- LiOH·3H2O (P1): r²SCAN+D4 density 1.60 g/cm³, energy above competing phases 40 meV/atom